First-principles data

BLYP gives HfCo2 in Fd-3m, No. 227 a DOS near EF (about ±0.4 eV) of 1.268 states/eV per atom and a largest on-site spin moment of 0.000 Bohr magnetons.
optB88-vdW predicts that N incorporated on the O sublattice (NO) (next to 3 Ir) in WIr3O8 in R-3, No. 148 (N doping level: 6.25%) has a DOS near EF (about ±0.4 eV) of 0.248 states/eV per atom.
DFT-LDA gives Ge4Si3C in P3m1, No. 156 a DOS near EF (about ±0.4 eV) of 0.132 states/eV per atom.
r2SCAN meta-GGA gives a neutral vacancy on the Sn sublattice (VSn) (6-fold site) in Pt2Sn3 in P6_3/mmc, No. 194 (supercell size: 30 atoms) a DOS near EF (about ±0.4 eV) of 0.350 states/eV per atom.